DFT results

1. alpha-GaN, Pd_Ga, charge +1, spin 1, about C3v symmetry, nucleus: Ga with 4 N at 1.94 to 1.99 Å, 5.14 Å from the atom with the most spin: r2SCAN on HSE06 geometries (remark: the isotropic part lacks core polarization; in a test radical the isotropic part was over 25% off the all-electron value) isotropic ⁶⁹Ga hyperfine coupling a -3.18 MHz, axial ⁶⁹Ga hyperfine coupling b (A∥ = a + 2b) 0.07 MHz